AlGaO2 [Imm2] / r²SCAN (remark: doubtful: the cell and its end members may not have kept one structure) / mixing enthalpy with respect to Immm GaO and Immm AlO -57.49 meV per atom